DFT results

Task: estimate the LAK on r2SCAN geometries result for a Zn atom (bonded to 3 O and 1 H; to 4 O without the defect; 1.76 Å from the defect) at an O vacancy holding one H (charge -1; as H on metal; the missing O was bonded to 1 Ga and 3 Zn; nearest metals Zn at 1.5 Å, Zn at 1.6 Å, Zn at 1.8 Å, Zn at 2.0 Å and Zn at 3.3 Å) in amorphous Ga-Zn oxide (Ga:Zn = 1:2) (remark: such values missed their lab check; a learned potential made the glass; metals trap two of the electrons, and in HSE06 such forms are almost never as stable as charge +1).
Answer: quadrupole coupling C_Q of ⁶⁷Zn -24.0 MHz

Task: estimate the r2SCAN+rVV10//rev-vdW-DF2 result for the reaction cyclo[CCCH2CCHCHCHCH]* → cyclo[CCCH2CCCHCHCH]* + H* on Al/Ir-terminated IrAl(110) (remark: not checked against measurements).
Answer: reaction energy (each species adsorbed separately) -0.66 eV

Q: What does RPBE give for the symmetric Σ17 (530) tilt boundary about [001] in rock-salt-structured TiN (remark: not checked against measurements)?
A: The work of separation is 1.51 J/m².

Q: What does LAK give for Rh₅Sr₂B₄ in Fmmm (structure optimized with r2SCAN, axes chosen so that c > b > a)?
A: The ballistic conductance per area (across the (001) plane) is 0.365 ×10¹⁵ S/m², the ballistic conductance per area (across the (100) plane) is 0.398 ×10¹⁵ S/m², the ballistic conductance per area (across the (010) plane) is 0.348 ×10¹⁵ S/m², the ballistic conductance per area (across the (110) plane) is 0.397 ×10¹⁵ S/m², the ballistic conductance per area (across the (101) plane) is 0.391 ×10¹⁵ S/m² and the ballistic conductance per area (across the (011) plane) is 0.378 ×10¹⁵ S/m².

Q: What does PBEsol on HSE06 geometries give for Ga on Si's site next to interstitial C in diamond cubic Si in Fd-3m (charge 0, spin 1/2, about C2v symmetry, nucleus: Si with 1 C at 1.82 Å and 3 Si at 2.33 to 2.46 Å, 1.82 Å from the atom with the most spin, mean of 2 alike) (remark: the isotropic part lacks core polarization)?
A: The isotropic ²⁹Si hyperfine coupling a is 18.0 MHz and the axial ²⁹Si hyperfine coupling b (A∥ = a + 2b) is 0.15 MHz.

Q: What does r2SCAN meta-GGA give for the undissociated screw dislocation in zinc sulfide (ZnS) in F4̄3m (Burgers vector 1/2⟨110⟩, line along ⟨110⟩, core structure: shuffle set, in the middle of a six-membered ring, dipole array with cores 19 Å apart) (remark: the same calculation in HSE06 missed its lab check)?
A: The highest filled level above the bulk valence band (with a bulk gap of 2.71 eV) is 0.12 eV and the lowest empty level above the bulk valence band (with a bulk gap of 2.71 eV) is 2.52 eV.

Task: estimate the HSE06 on r2SCAN geometries result for an O vacancy (charge +1; the missing O was bonded to 3 In; nearest metals In at 1.9 Å, In at 2.1 Å, In at 2.2 Å, Zn at 3.5 Å and Zn at 3.6 Å) in amorphous In-Zn oxide (In:Zn = 2:1) (remark: not checked against measurements; a learned potential made the glass; the structure isn't a minimum in HSE06; it may ionize in a larger cell; this form is never the stable one in HSE06).
Answer: standard deviation of the whole ESR pattern from In, Ga and H hyperfine splittings 232.9 mT, standard deviation of the whole ESR pattern from In, Ga and H hyperfine splittings (without the nucleus that adds most) 69.7 mT and participation ratio of the spin (as a share of a cell of about 170 atoms) 0.067

Task: estimate the a collision-limit estimate on ωB97M(2)//PBE0-D3(BJ) result for the gas-phase reaction LaCl3(NH3) → LaCl3 + NH3 (remark: not checked against measurements).
Answer: log10 of an upper bound on the high-pressure rate constant in s⁻¹ (200 °C) 4.1, log10 of an upper bound on the high-pressure rate constant in s⁻¹ (300 °C) 6.4 and log10 of an upper bound on the high-pressure rate constant in s⁻¹ (400 °C) 8.0

Task: estimate the rev-vdW-DF2 result for GaEt3 adsorbed on Mo(110), with half a layer of O in threefold hollows (2×1) (coverage 0.89 per nm², reacted: split into GaC4H10 (on O) and C2H5 (on Mo), 1 Ga-C bond opened) (remark: not checked against measurements; other products may be lower).
Answer: reactive adsorption energy from the gas (negative if exothermic) -1.80 eV

Q: What does TASK give for Si-on-Ga substitutional defect near the amorphous Al₂O₃/amorphous InGa₃Zn₂O₈ heterointerface (2.0 Å deep in a-InGa₃Zn₂O₈, measured from interface 1) (remark: one site in one model; shallow levels aren't counted)?
A: The stable charge across the gap of amorphous InGa3Zn2O8 is 1 e.

Task: estimate the LAK ΔSCF on r2SCAN geometries result for an In atom (with a share of the trapped electrons; neighbours O at 2.10, 2.14, 2.17 and 2.38 Å; nearest metal In at 2.80 Å; 2.7 Å from the defect) at interstitial H (charge -1; as a hydroxyl; nearest metals Zn at 2.2 Å, Ga at 2.4 Å, Ga at 2.6 Å, In at 2.7 Å and Ga at 3.1 Å) in InGaZnO₄ in the amorphous phase (remark: not checked against measurements; a learned potential made the glass; the structure isn't a minimum in HSE06; metals trap two of the electrons, and in HSE06 such forms are almost never as stable as charge +1; includes a lasting rearrangement of the glass; without the cell's charged background, about 0.2 eV higher per unit of positive charge).
Answer: core-level In 3d binding-energy shift (relative to its element's mean in the defect-free film) -0.41 eV

Q: What does DFT-LDA give for 2L-PtS₂ (antiparallel, AbC AcB → AbC BaC sliding) (vertical pressure Pz = 4 GPa, site labels in bottom-up order, uppercase anions) (remark: not checked against measurements)?
A: The 2D elastic constant C11 of one layer is 89.9 N/m and the 2D elastic constant C12 of one layer is 24.9 N/m.

Q: What does PBEsol on rescaled r2SCAN geometries give for a free-standing 1.02 nm diameter [001] nanowire of MoSi2 in I4/mmm (48 atoms per repeat, as Mo16Si32) (remark: this method missed its lab check on elements' work functions)?
A: The work function is 4.37 eV.

Q: What does PBEsol on r2SCAN geometries give for interstitial Al (Alᵢ) diffusion in molybdenum monocarbide (MoC) in P6̄m2 (remark: not checked against measurements)?
A: The migration barrier (within the (001) plane) is 1.63 eV, the upper bound on the migration barrier (in all three dimensions) is 4.80 eV and the solution energy at the highest saddle (against bulk Al) is 7.36 eV.

Q: What does HISS give for interstitial H near the Si(001)/Si₄O₅N₂ interface (Δz = 2.5 Å into Si from interface 2, 2 Si bonded in the +1 state, 1 Si in the -1 state) (remark: one site in one model; its depth differs with its charge; the same calculation in HSE06 missed its lab check)?
A: The effective correlation energy U (charge 0) is -0.08 eV.

Q: What does r2SCAN + SOC give for RhHfGe in Pnma (crystal structure from r2SCAN, cell edges b, a, c in order of increasing length)?
A: The product ρλ of resistivity and mean free path (constant mean free path, along a) is 22.5 ×10⁻¹⁶ Ω m², the product ρλ of resistivity and mean free path (constant mean free path, along b) is 16.3 ×10⁻¹⁶ Ω m², the product ρλ of resistivity and mean free path (constant mean free path, along c) is 14.7 ×10⁻¹⁶ Ω m² and the product ρλ of resistivity and mean free path (constant mean free path, from the conductivity's mean over directions) is 17.2 ×10⁻¹⁶ Ω m².

Q: What does r2SCAN+rVV10 give for the reaction Si-C + H2O → Si-OH + H-C of one molecule with one Si-C bond in hydrogenated amorphous silicon-carbon alloy (a-SiC:H) with 42 at.% H (model composition Si₄₀C₄₄H₆₀) (at one 1.92 Å bond picked for a low transition state, with the attacked Si bonded to 1 H and 3 C, and the leaving C to 4 Si at angles of 82°, 110° and 130° to the bond, with the molecule beside it, before it reacts) (remark: the glass is a bond-switching model)?
A: The Bader charge of the attacked Si is 2.72 e, the Bader charge of the leaving C is -2.66 e, the Bader charge of the molecule's O is -1.23 e and the Bader charge of the transferred H is 0.60 e.

Q: What does rev-vdW-DF2//r2SCAN+rVV10 give for the reaction GeH4(g) → GeH3* + H* (dissociative adsorption) at the two atoms of one dimer (bare Si and bare Si) on clean Si(001)-2×1, with one P atom in the nearest like top site that isn't bonded to the site (2.36 nm² cell) (remark: r2SCAN+rVV10 missed its lab check on barriers)?
A: The activation barrier (from the adsorbed state) is 0.35 eV, the transition-state energy (relative to the separated reactants) is -0.01 eV and the reverse barrier is 2.22 eV.

Q: What does optB88-vdW//rev-vdW-DF2 give for CCCC* dissociation to 2 C2* on CsCl-type RuSi(110) with Ru/Si termination (remark: the same calculation in rev-vdW-DF2 missed its lab check; the surface itself rearranges)?
A: The activation barrier from the adsorbed reactant is 1.15 eV.

Task: estimate the optB88-vdW//rev-vdW-DF2 result for dissociation of adsorbed CH₃CH₂CH₂ into CH₃CH₂CH* and H* on Al-terminated Al₃Ti(110) (remark: the same calculation in rev-vdW-DF2 missed its lab check).
Answer: activation barrier from the adsorbed reactant 1.11 eV

Task: estimate the rev-vdW-DF2//r2SCAN+rVV10 result for atomic N adsorbed on amorphous SiO2 with 2.1 OSiMe3 and 2.1 OH per nm² (coverage 0.69 per nm²) (remark: not checked against measurements; distant slab atoms move, so it may depend on the cell's size; one small patch, and a learned potential made the glass; the surface is metastable, as it has a lower form; at best metastable, as a reacted form is lower in r2SCAN+rVV10; a bond of the surface opens).
Answer: adsorption energy (negative if bound) -1.55 eV and adsorption energy (against half a free N2 molecule) 3.61 eV

Q: What does r2SCAN with semicore states give for an O atom (bonded to 3 In and 1 Ga at 1.95 to 2.39 Å) in amorphous oxide of In and Ga in the atomic ratio 1:1 (melt-quench model no. 2, without defects) (remark: such values missed their lab check; a learned potential made the glass)?
A: The quadrupole coupling C_Q of ¹⁷O is 3.00 MHz.

Q: What does HISS give for the O vacancy paired with the H interstitial (V(O)–Hᵢ) in wurtzite zinc oxide in P6₃mc (M_tot = 0 μ_B at q = +3, M_tot = 1 μ_B at q = +2, metastable state at q = +2) (remark: one charge is never the lowest (negative U); the pair isn't bound at some charges)?
A: The mass-weighted displacement ΔQ between the charge states (+3/+2) is 5.69 amu^½ Å and the largest displacement of an atom between the charge states (+3/+2) is 0.40 Å.

Task: estimate the ωB97M-V//ωB97X-D3(BJ) result for gaseous TaCl2(OH) (name: dichloro(hydroxo)tantalum).
Answer: Ta 5d share of the extra electron's orbital in the relaxed anion 80 %, Cl 3p share of the extra electron's orbital in the relaxed anion 9 %, Ta 6s share of the extra electron's orbital in the relaxed anion 6 %, share of the extra electron's orbital in the relaxed anion that lies outside the free atoms' occupied shells 5 % and root-mean-square radius of the extra electron's orbital in the relaxed anion 1.6 Å